With ωB97X-D3(BJ), we obtain for the gas-phase protolysis Rh(MeCp)(chd) + CH3CH2OH → Rh(CH3CH2O)(chd) + MeCpH (MeCpH: 1-methylcyclopentadiene, chd: 1,3-cyclohexadiene) an internuclear separation of the reacting Rh–C bond in the first reactant of 2.20 angstrom, a Mayer's bond order for the reacting rhodium-carbon bond in the first-listed reactant of 1.85, a Hirshfeld atomic charge on rhodium in reactant 1 of 0.33 e, a bond distance d(H–O) (reactant 2, reacting bond) of 0.96 angstrom and a Mayer bond order of the reacting H-O bond in the second reactant of 0.98.

With harmonic transition-state theory on RPBE//rev-vdW-DF2, we obtain for the reaction Al(CH3)2ClI* → Al(CH3)2Cl* + I* on Al/Cu-terminated θ-CuAl2(101) a log10(k1/s⁻¹), forward step, T = 200 °C of 10.3, a log10(k1/s⁻¹), forward step, T = 300 °C of 10.8, a log10(k1/s⁻¹), forward step, T = 400 °C of 11.1 and a log10(k_rev/s⁻¹) at 300 °C, per site at unit coverages of 7.1.

With RPBE//r²SCAN+rVV10, we obtain for the removal of one surface atom as WBr4(g) on W(110) + 14.2 Br/nm² (adsorbed on the bare surface) (in-plane supercell area: 0.85 nm2) (remark: not checked against measurements; a rebuilt layer, which a real surface needn't reach; an upper bound) an energy of removal at the most favourable site found, using surface ligands where any are needed of -1.71 eV.

With HSE06 on r²SCAN geometries, we obtain for an O atom (bonded to 1 In, 1 Ga and 1 Zn; 3.45 Å from the defect) at an O vacancy holding two H (charge +2; as one H on metal and a hydroxyl; the missing O was bonded to 2 In and 2 Ga; nearest metals Ga at 1.7 Å, In at 2.3 Å, In at 2.4 Å, Ga at 2.6 Å and In at 3.5 Å) in amorphous In-Ga-Zn-O (In:Ga:Zn = 3:2:1) (remark: such values missed their lab check; a learned potential made the glass) a ¹⁷O NMR quadrupolar coupling parameter C_Q of 4.82 MHz.

With DFT-PBEsol, we obtain for cleavage through a sheet of Pt on Co sites in the (0001) plane of Co (P63/mmc) (4.78 Pt per nm² or 1 per 4 primitive cells of the plane, neutral cell, cut between atomic planes 1.98 Å apart, with Pt on the relaxed surface after cleaving) a Pt Bader charge of -0.72 e, a shortest platinum-cobalt distance of 2.464 angstrom, a Pt height above the topmost host atom of 0.18 angstrom and a magnetic moment on the Pt atom of 0.38 μ_B.

Calculations on a Si dangling bond (back-bonded to two Ge and one O) near the HfO2/SiO2/Si0.75Ge0.25(001) interface with Si0.75Ge0.25 strained to Si (0.4 Å into the Si0.75Ge0.25 from interface 4, the lower (001) face of Si0.75Ge0.25 against SiO2, total charge 0, reaction: Si• + HF → Si-F + H) with r²SCAN+rVV10 + transition-state theory with a kT/h prefactor (remark: one path at one site in one model; the released atom ends up bonded, not free; an end point may not be fully relaxed; more than one step, with one saddle converged; not checked against measurements) yield a zero-point-corrected log10 of the reverse reaction rate in s⁻¹ at 125 °C of -19.4 and a zero-point-corrected log10 of the reverse reaction rate in s⁻¹ at 400 °C of -6.0.

With DFT-HSE06, we obtain for the Ca(Ga)–Sn(Ga) pair in wurtzite GaN (#186) (charge +1, spin 1/2, about C1 symmetry, nucleus: Ga with 4 N at 1.92 to 1.96 Å, 1.96 Å from the atom with the most spin) (remark: the isotropic part lacks core polarization) a gallium-69 hyperfine parameter along the principal axis of weakest coupling of -93.5 MHz, a middle principal value of A(⁶⁹Ga) by magnitude of -96.4 MHz and a largest-magnitude principal value of the ⁶⁹Ga hyperfine tensor of -98.5 MHz.

Calculations on the •Si≡C3 defect near the interface of SiO2 on polar-face 4H-SiC in model 3 (0.6 Å into the 4H-SiC from interface 1, the Si face, (0001), of 4H-SiC against SiO2, total charge 0, reaction: Si-H → bare Si + H on a nearby anion) with DFT-r2SCAN (remark: one path at one site in one model; the same calculation in HSE06 missed its lab check) yield an Ea,fwd of 3.30 eV, an activation energy of the reverse reaction of 0.03 eV and a reaction energy of 3.27 eV.

With DD-PBE0 on HSE06 geometries, we obtain for Mg on B's site next to interstitial H in h-BN (P63/mmc) (at the measured lattice, charge -1, spin 1/2, about Cs symmetry, nucleus: B with 3 N at 1.48 to 1.51 Å, with the most spin) (remark: this charge is never the stable one) an a_iso(¹¹B) of 78.0 MHz, an axial part b of the boron-11 hyperfine tensor (where A∥ = a + 2b) of 26.2 MHz, a ¹¹B quadrupolar coupling constant CQ of 0.97 MHz and an integrated spin magnetization in the atom's Voronoi volume of 0.406 electrons.

Calculations on the aqueous oxidation of the Si-Ge bond of SiF3-Ge(GeH3)3 (a cluster model of SiGe) by peracetic acid (3 further explicit waters, etchant at 1 mol/L, an alternative to the lowest path found, multistep oxidation) with PBE0-D3(BJ)/SMD//B3LYP-D4 (remark: this method missed its lab check; ωB97M-V's barriers for Ge and SiGe are far above those from measured etch rates) yield a free energy of activation ΔG_act (25 °C, max. rise from reactants or any prior minimum) of 41.1 kJ/mol.

Calculations on Al(C2H5)3I adsorbed on Al/Cu-terminated η2-CuAl(001) (axes b < c < a) with RPBE//rev-vdW-DF2 (remark: the same calculation in rev-vdW-DF2 missed its lab check) yield a ΔEf [Al(s), CH4(g), HI(g), H2(g) reference] of 3.36 eV.

Calculations on 4-layer GaS with AbbA CaaC AccA CaaC stacking (stacking sequence read from the bottom up, capital letters denote anions) with HSE06-D3(BJ) on r²SCAN+rVV10 geometries (remark: not checked against measurements) yield an electrostatic potential step Δφ across the slab (vacuum above minus below) of 6.5 mV and an out-of-plane 2D polarization (positive upward) of 0.058 pC/m.

Calculations on the reaction Si-O + HCl → Si-Cl + H-O of one molecule with one Si-O bond in borosilicate glass (BSG) with 4 B atoms per 15 Si atoms (Si30B8O72 cell) (pre-reaction complex at one 1.62 Å bond chosen for a low-energy transition state, attacked Si bonded to 4 O, leaving O bonded to 2 Si, Si–O–Si angle 127°) with r²SCAN+rVV10 (remark: the glass is a bond-switching model) yield a distance between the attacked Si and the leaving O of 1.62 angstrom, a distance of the molecule's chlorine atom from the attacked silicon atom of 3.95 angstrom, a distance between the Cl of the molecule and the transferred H of 1.29 angstrom and a r(leaving O···transferred H) of 2.87 angstrom.

Calculations on the Zn_Sn–V_S complex in free-standing monolayer 1T-SnS2 with r²SCAN+rVV10 (remark: the same atoms are lower as another defect; an unsure charge correction; such values missed their lab check) yield a (0/+2) level relative to the valence band maximum of 0.18 eV, a (0/+2) level's depth below the conduction band minimum of 1.78 eV and a vacuum-aligned ε(+2/0) of -6.94 eV.

With r²SCAN+rVV10//rev-vdW-DF2, we obtain for SiH3N(CH3)2 adsorbed on Ru/Si-terminated CsCl-type RuSi(110) precovered with 4.1 N(CH3)2 per nm² (0.97 nm² cell) (remark: the same calculation in rev-vdW-DF2 missed its lab check on clean surfaces; the surface itself rearranges; the layer rearranges into a higher form than its reference, and a lower one may exist; a pose with a barely broken bond is lower; an adsorbed state may be short-lived) a binding energy to the surface (negative if bound) of -1.09 eV.

Calculations on Li on C's site in C (Fd-3m) (net spin 2 μB at charge +1 and 3 μB at charge 0) with HISS (remark: the spin is unsure; such values missed their lab check) yield a classical (Franck-Condon) emission energy for radiative electron capture at charge +1 of 4.52 eV, a vertical excitation energy from the defect level to the CBM, initial charge state 0 of 4.87 eV, a vertical emission energy for radiative hole capture at charge state 0 of 1.15 eV and an E_opt (vertical), hole photoionization to the valence band from charge +1 of 1.50 eV.

Calculations on Ru(CH2CHCH2)2(cod) adsorbed on Ru(0001) precovered with 10.1 H per nm² (1.59 nm² cell, cod: 1,5-cyclooctadiene) with RPBE//rev-vdW-DF2 (remark: the same calculation in rev-vdW-DF2 missed its lab check on clean surfaces; the search may have missed a lower arrangement of the layer) yield a binding energy to the surface (negative if bound) of 0.57 eV.

With optB86b-vdW, we obtain for a bilayer of GaSe-type GaInS2 (S-In-Ga-S from the bottom) on SnS2 sliding from AbC AccA to AbC BaaB stacking (anion positions in capital letters, lowest plane first, strained to remove the lattice mismatch) (remark: not checked against measurements) a lattice constant of 3.696 angstrom, an electrostatic potential step change (top − bottom, in vacuum) of -44.1 mV, a reversible 2D polarisation P⊥ (half the absolute change in perpendicular dipole moment per unit area) of 0.195 pC/m and a maximum restoring shear stress on sliding out of AbC AccA stacking of 353 MPa.

With optB86b-vdW on r²SCAN geometries, we obtain for Ge hopping between interstitial positions in TaN (#187) (remark: not checked against measurements) a migration barrier within the (001) plane of 3.40 eV, an upper-bound activation energy for migration in three dimensions of 5.46 eV, a highest saddle-point energy along the Ge diffusion path relative to bulk Ge of 13.25 eV, a relative energy of the true interstitial configuration, referenced to the most stable configuration with the atom on a host site of 2.74 eV and an activation energy for migration as a true interstitial, with no stop on a host atom's site of 1.53 eV.

Calculations on an O atom (bonded to 3 In and 1 Ga at 1.89 to 2.43 Å) in amorphous In-Ga-Zn-O (In:Ga:Zn = 2:1:3) (no defects, quench #4) with DFT-r2SCAN (remark: such values missed their lab check; a learned potential made the glass) yield a ¹⁷O NMR quadrupolar coupling parameter C_Q of 3.41 MHz and an asymmetry ηQ of the quadrupole coupling tensor of 0.82.

Calculations on Si-site Cd impurity at the Frank partial bounding an extrinsic stacking fault in Si (#227) (Burgers vector 1/3⟨111⟩, line along ⟨110⟩, fault plane (111), core structure: 5/7 ring, with every atom fourfold, one defect per 15.4 Å of line) with DFT-r2SCAN (remark: this method missed its lab check) yield a binding energy to the dislocation (positive = attractive) at a Fermi level 0.16 eV above the VBM of 2.41 eV and a binding energy to the dislocation (positive = attractive) at a Fermi level 0.42 eV above the VBM of 2.29 eV.

With transition-state theory on RPBE//r²SCAN+rVV10, we obtain for the etch step I(g) → I (on its neighbour Ge), with the surface's Ge-Ge (the named bond) parted, which frees GeI3 (the first reaction of I• near the Ge-Ge back bond of (*Ge)GeI3) on Ge(111) with one H on each top Ge atom (in-plane supercell area: 1.25 nm2) (remark: r2SCAN+rVV10 missed its lab check on barriers; a barrierless path may exist; a lower path may exist; another bond may react more easily; semilocal DFT tends to lower or remove radicals' barriers) a log10 of the first-order rate constant in s⁻¹ for reaction of the adsorbed reactant at 25 °C of 1.7 and a log10 of the first-order rate constant in s⁻¹ for reaction of the adsorbed reactant at 250 °C of 6.4.

Calculations on the Ca(Al)–Si(Al) pair in α-Al2O3 (#167) (charge +1, spin 1/2, about C1 symmetry, nucleus: Al with 6 O at 1.80 to 2.01 Å, 2.0 Å from the atom with the most spin) with DFT-HSE06 (remark: the isotropic part lacks core polarization) yield an isotropic component of the aluminum-27 hyperfine interaction of -14.8 MHz and a ²⁷Al dipolar hyperfine coupling b (A∥ = a_iso + 2b) of 0.57 MHz.

Calculations on perovskite-type BaTiO3 in which 1 Ba are replaced by Bi and 1 Ba by K, per 8 formula units (lowest-energy config. found, stress = 0, SG Cm) with DFT-PBEsol (remark: not checked against measurements; functionals give different space groups) yield a frequency of the lowest optical mode at Γ in the 40-atom cell without LO-TO splitting of 41 1/cm and a highest optical phonon frequency at q = 0 (40-atom cell, no non-analytical correction) of 788 1/cm.